Calculated properties

Bromine at the iodine position (BrI) in IO6RbSr2 (space group R-3, no. 148) (1-in-4 replacement) was studied in DFT (PBEsol), where its theoretical widest gap near the Fermi level equals 1.577 eV and its theoretical gap between filled and empty levels equals 1.577 eV.

AuBaMg2Si (100) (space group I4mm, no. 107) (9.1 Å thin film) was studied in DFT (r2SCAN), where its work function equals 3.16 eV.

Au3Ni4 (100) (space group I4/mmm, no. 139) (6.9 Å thin film) was studied in hybrid DFT (HSE06) (remark: doubtful: it includes the strain energy of another functional's geometry), where its surface energy equals 1.02 J/m².

Within SG4, Al3Au2Hf3Ir (10-10) (space group P-62m, no. 189) (5.8 Å thin film) is found to have a work function of 3.53 eV.